crystal, symmetry, case, theory, remark, isotropic ²⁹Si hyperfine coupling a [MHz], axial ²⁹Si hyperfine coupling b (A∥ = a + 2b) [MHz]
diamond cubic Si, Fd-3m, "Zn on Si's site next to interstitial Cu, charge 0, spin 1/2, about Cs symmetry, nucleus: Si with 4 Si at 2.36 to 2.37 Å, 2.36 Å from the atom with the most spin, mean of 2 alike", PBEsol on HSE06 geometries, the isotropic part lacks core polarization, -4.98, -3.34